Simulation summary

Within DFT-r2SCAN, an In atom (neighbours O at 2.05, 2.06, 2.07, 2.12 and 2.56 Å; nearest metal Ga at 3.07 Å; 2.69 Å from the defect) at interstitial H (charge 0; as H on metal; nearest metals Zn at 1.8 Å, Zn at 1.8 Å, In at 2.7 Å, Ga at 2.9 Å and In at 3.1 Å) in a-InGaZnO<sub>4</sub> (low density, 4.75 g/cc) (remark: a learned potential made the glass; the structure isn't a minimum in HSE06; this form is never the stable one in HSE06) is found to have a l = 0 component of the spin population in the atom's PAW augmentation sphere of -0.002 electrons, a n<sub>p</sub>↑ − n<sub>p</sub>↓ within the atomic PAW sphere of -0.002 electrons and a l = 2 spin population in the atom's PAW augmentation sphere of 0.000 electrons.